Computed values

Within DFT-r2SCAN, monoclinic Li10Hf2MoN8 (space group P2_1) is found to have an electron density-of-states effective mass of 2.42 m_e, a m*_e along the lightest axis of 0.65 m_e, a m*_e along the heaviest axis of 18.79 m_e, a CB to CB+1 separation ΔE at the CBM k-point of 0.09 eV, a hole DOS mass of 1.86 m_e and a smallest principal effective mass of holes of 0.44 m_e. monoclinic CdSb2S3I2 (space group C2/m) was studied in r²SCAN+D4, where its electron density-of-states effective mass equals 1.20 m_e, its closest approach in energy of the next band to the lowest conduction band in the vicinity of the CBM equals 0.36 eV, its m*_e along the lightest axis equals 0.17 m_e, its m*_e along the heaviest axis equals 4.49 m_e, its CB to CB+1 separation ΔE at the CBM k-point equals 0.44 eV and its hole DOS mass equals 2.05 m_e. Within r²SCAN+rVV10, tetragonal Rb2AgSbCl6 (space group I4/m) is found to have an electron density-of-states effective mass of 1.24 m_e, a m*_e along the lightest axis of 0.45 m_e, a m*_e along the heaviest axis of 0.52 m_e, a CB to CB+1 separation ΔE at the CBM k-point of 1.69 eV, a hole DOS mass of 1.07 m_e and a smallest principal effective mass of holes of 0.43 m_e. Within r²SCAN+rVV10, orthorhombic SiSe2 (silicon diselenide) (space group Pna2_1) is found to have an electron density-of-states effective mass of 2.89 m_e, a m*_e along the lightest axis of 0.39 m_e, a m*_e along the heaviest axis of 4.56 m_e, a CB to CB+1 separation ΔE at the CBM k-point of 0.53 eV, a hole DOS mass of 1.90 m_e and a smallest principal effective mass of holes of 0.57 m_e.